Computed values

## dimerized Si(100) (2×1) with a single H chemisorbed on every dimer atom, one impact of a neutral 15 eV Ar atom, incident along the normal, aimed at a point 0.1 Å from the middle of the widest gap between the top atoms, on a line that passes 1.91 Å from Si 1.2 Å below the top and 0.15 Å from Si 2.5 Å below the top, slab at 0 K, depths below the host's highest atom, negative above it
r2SCAN molecular dynamics results
remark: one trajectory, not a mean
kinetic energy of the target slab 490.3 fs into the simulation: 7.04 eV
kinetic energy of the target slab 532.1 fs into the simulation: 4.66 eV

## clean β-Si3N4 (0001) surface after reconstruction, one impact of a neutral 50 eV Ar atom, incident at 30° from the normal, on a line that passes 0.99 Å from N 1.7 Å below the top and 1.98 Å from Si 1.9 Å below the top, slab at 0 K, depths below the host's highest atom, negative above it
r2SCAN molecular dynamics results
remark: one trajectory, not a mean
kinetic energy of the target slab 0.8 fs into the simulation: 0.00 eV
kinetic energy of the target slab 5 fs into the simulation: 0.00 eV
kinetic energy of the target slab 9.2 fs into the simulation: 0.00 eV
kinetic energy of the target slab 13.4 fs into the simulation: 0.04 eV
kinetic energy of the target slab 17.6 fs into the simulation: 0.62 eV
kinetic energy of the target slab 23.1 fs into the simulation: 6.61 eV

## pristine copper (111) surface, one impact of a neutral 50 eV Ar atom, incident at 30° from the normal, on a line that passes 0.44 Å from Cu at the top and 1.77 Å from Cu at the top, slab at 0 K, depths below the host's highest atom, negative above it
r2SCAN molecular dynamics results
remark: one trajectory, not a mean
kinetic energy of the target slab 130.2 fs into the simulation: 10.76 eV
kinetic energy of the target slab 213.9 fs into the simulation: 9.38 eV